First-principles data

Calculations on LaAuO$_{2}$ (space group R$\bar{3}$m) with r2SCAN+D4 yield a ⟨ε$_{∞}$⟩ of 4.750, a static refractive index n(0) averaged over directions of 2.179 and a birefringence (n$_{e}$ − n$_{o}$) of -0.020.

With EV93, we obtain for ordered ZnGe$_{0.5}$Si$_{0.5}$N$_{2}$ (space group I$\bar{4}$) a ⟨ε$_{∞}$⟩ of 5.310, a static refractive index n(0) averaged over directions of 2.304 and a birefringence (n$_{e}$ − n$_{o}$) of -0.005.